crystal, space group, system, theory, remark, result, experiment
ZnCdSn2O6, Cm, -0.75% uniaxial strain along [001], DFT (PBE), -, cell length a 11.68 angstrom; b-axis length 3.277 angstrom; cell parameter along the c axis 7.771 angstrom; volumetric mass density 6.027 g/cm3; nearest-neighbor distance averaged over all atoms 2.053 angstrom; shortest Cd–neighbor distance in the first coordination shell 2.127 angstrom, -
In3GaO6, R3, -1.5% biaxial strain in the (0001) plane, DFT (PBEsol), -, electron effective mass m* 0.18 mₑ, -
cubic ceria, -, -2% uniaxial strain along [110], DFT (PBE), -, volumetric mass density 7.024 g/cm3; nearest-neighbor distance averaged over all atoms 2.342 angstrom; shortest O–neighbor distance in the first coordination shell 2.342 angstrom; maximum first-shell bond length around oxygen 2.388 angstrom; average strain perpendicular to the loading direction 0.732 %, unstrained CeO2 (Fm-3m): density 7.13 g/cm³ (298 K)
W2MoN3, R3, -1.6% biaxial strain in the (0001) plane, DFT (PBE), -, electronic density of states near the Fermi level (within about 0.4 eV) 0.639 states/eV per atom, -
h-BN, P63/mmc, +1.2% biaxial strain in the (0001) plane, rev-vdW-DF2, doubtful, directional harmonic mean hole mass ⟨1/m_h*⟩⁻¹ 0.956 mₑ, -
hexagonal vanadium diboride, -, +1.6% uniaxial strain along [1-100], PET-OMat-S (machine-learned potential), without LO-TO splitting, highest phonon wavenumber at q = 0 (without LO–TO splitting) 902 cm-1, -
VWSe2Te2, P3m1, -, rev-vdW-DF2, -, electronic density of states near the Fermi level (within about 0.2 eV) 0.236 states/eV per atom; electron spin polarization in an energy window around E_F -39.98 %; highest spin magnetic moment among all atomic sites 0.796 μB, -
In2GaAlO6, R3, -, HSE06 hybrid DFT, -, calculated band gap 3.8 eV, -